Computed values

r2SCAN+U run on Sr2CoPdO4 in P4/mmm finished: volume = 14 Å³ per atom
r2SCAN run on Zr5C4Sb in Pmma, (100) surface finished: surface energy = 0.0 J/m²
HSE06 with spin-orbit coupling run on copper aluminum tin arsenide (CuAlSn2As4) in I-4 finished: calculated band gap = 0.5 eV
r2SCAN+rVV10 run on NiGaSbS4 in Pbca finished: net moment = 0.0 μB per atom
a learned potential, quasi-harmonic to first order, on a structure that the potential relaxed and DFT didn't run on zirconium niobium oxide (ZrNb2O6) in P21/c finished: mean linear thermal expansion at 300 K by a learned potential = 1.4 10⁻⁶/K, mean linear thermal expansion from 300 to 1000 K by a learned potential = 2.4 10⁻⁶/K, mean Grüneisen parameter at 300 K by a learned potential = 0.37, thermal pressure coefficient at 300 K by a learned potential = 0.98 MPa/K
r2SCAN run on Mn23Be6 in R3m finished: volume = 13 Å³ per atom
r2SCAN+DMFT at 600 K with J = 0.1 eV and a fixed double counting, paramagnetic run on nickel palladium telluride (NiPd5Te) in P4/mmm, j: 0.1, double counting: fixed, bands: r2scan, kelvin: 600 finished: paramagnet's gap by DMFT = 0.0 eV, paramagnet's largest lasting local moment along one axis by DMFT = 0.81 μB, largest instantaneous local moment along one axis by DMFT = 1.02 μB
r2SCAN run on alpha-CsHF2 in I4/mcm finished: net moment = 0.0 μB per atom